Compound  Case  Theory  Remark  E_bind (> 0 if bound) relative to interstitial H 2.1 Å into amorphous Al2O3, E_F at CBM (a-Al2O3) [eV]
V_O + H near the interface of a-Al2O3 on a-SiO2  2.6 Å deep in a-Al2O3, measured from interface 1  r2SCAN  one site in one model; includes a wider rearrangement of the stack; an unsure charge correction; not checked against measurements  0.11